According to r2SCAN, the Σ7 (21-30)[0001] symmetric tilt grain boundary in hcp Ru (strained perpendicular to the boundary plane at 0 K, in-plane lattice constants frozen, 54-site cell, smallest lateral dimension 4.3 Å, interboundary distance 12 Å) (remark: not checked against measurements) has a relative ideal tensile strength change compared with the pristine crystal tensioned along the same axis in its primitive cell of -33.3 %.